Calculated properties

DFT-HSE06 run on diamond cubic Si (Fd-3m), Pt on Si's site next to interstitial O, charge -1, spin 1/2, about Cs symmetry, nucleus: Si with 4 Si at 2.35 to 2.37 Å, 3.81 Å from the atom with the most spin, mean of 2 alike (remark: sensitive to the k-mesh; rough, as it's sensitive to the k-mesh; the isotropic part lacks core polarization) finished: A_iso(²⁹Si) = -31.0 MHz, ²⁹Si anisotropic hyperfine parameter b (with A∥ = a + 2b) = -3.51 MHz
DFT-HSE06 run on alpha-quartz SiO2, Au interstitial, charge 0, spin 1/2, about C1 symmetry, nucleus: Si with 4 O at 1.62 to 1.71 Å and 1 Au at 2.42 Å, 2.42 Å from the atom with the most spin (remark: this charge is never the stable one; the isotropic part lacks core polarization) finished: A_iso(²⁹Si) = -53.6 MHz, ²⁹Si anisotropic hyperfine parameter b (with A∥ = a + 2b) = -7.44 MHz